Compound  Symmetry  Method  Remark  Result
NbCuZnIn  Pmmm, orthorhombic  r2SCAN  -  Vzz at the Nb nucleus -3.40 ×10²¹ V/m²; ηQ(Nb) 0.24; Nb NQCC (absolute value) 26.3 MHz; highest pure quadrupole resonance frequency of niobium 4.36 MHz; Vzz at the Cu nucleus 4.08 ×10²¹ V/m²; ηQ(Cu) 0.21
Rb3Tl3CuCl8  C2/m, monoclinic  r2SCAN+U+rVV10  -  Vzz at the Cu nucleus 21.3 ×10²¹ V/m²; ηQ(Cu) 0.04; Cu NQCC (absolute value) 113 MHz; highest pure quadrupole resonance frequency of copper 56.6 MHz
Ti2AgC  P6_3/mmc, hexagonal  r2SCAN  -  first-neighbor distance r(Ti–C) 2.10 Å; first-neighbor distance r(Ti–Ag) 2.95 Å
TiNi2B4  Immm, orthorhombic  r2SCAN  -  electronic DOS at the Fermi energy 0.38 per eV per atom
Cu3CoS4  I-42m, tetragonal  r2SCAN  -  average partial charge on copper by Bader partitioning 0.64 e; average partial charge on cobalt by Bader partitioning 0.87 e; average partial charge on sulfur by Bader partitioning -0.70 e
Pb2ZrTiO6  Cm  r2SCAN  -  density of states effective mass for electrons 3.0 m_0; Nc at room temperature 1.3e+20 cm^-3; splitting between the lowest and second-lowest conduction bands 0.00 eV; mh 0.64 m_0; hole density-of-states effective mass 0.70 m_0; effective density of states in the valence band at room temperature 1.5e+19 cm^-3
Au2AgAl  P4/mmm, tetragonal  r2SCAN  -  absorption cross section per unit volume of a small sphere in water from 400 to 700 nm 14 μm²/μm³; absorption cross section per unit volume of a small sphere in water from 700 to 1350 nm 2.5 μm²/μm³
Y6TeO12  R-3, rhombohedral  r2SCAN + spin-orbit coupling  -  r2SCAN band gap with spin-orbit coupling 3.70 eV
Mo6PtGa  Pm-3  r2SCAN  -  mean atomic volume 15 Å^3/atom
C8H8O6Zn  C2/c, monoclinic  HSE06  -  calculated band-gap energy 4.5 eV
SrLaSe2F  P4/nmm, tetragonal  r2SCAN+rVV10  -  average partial charge on strontium by Bader partitioning 1.65 e; average partial charge on lanthanum by Bader partitioning 1.81 e; average partial charge on selenium by Bader partitioning -1.29 e; average partial charge on fluorine by Bader partitioning -0.87 e
Ga2GeO4  Ama2, orthorhombic  r2SCAN + spin-orbit coupling  -  r2SCAN band gap with spin-orbit coupling 3.85 eV
V6FeAl  Pm-3, cubic  r2SCAN  metallic, and in good metals electrons carry most of the heat  Pugh's ratio B/G 1.91; vl 6.85 km s⁻¹; shear-wave speed cs 3.80 km s⁻¹; mean sound velocity vm 4.24 km s⁻¹; θ_Debye 536 K; minimum lattice contribution to the thermal conductivity 1.5 W/(m K)
RbBiCuCl6  C2, monoclinic  r2SCAN+rVV10  -  magnetisation μ0M 0.042 T
SrCa3Se4  P4/mmm  r2SCAN+rVV10  -  Pugh's ratio B/G 1.47; vl 4.95 km s⁻¹; shear-wave speed cs 2.95 km s⁻¹; mean sound velocity vm 3.27 km s⁻¹; θ_Debye 324 K; minimum lattice contribution to the thermal conductivity 0.67 W/(m K)
Na2Mg2F7  Fd-3m, cubic  r2SCAN  -  ΔEf -3.1 eV/atom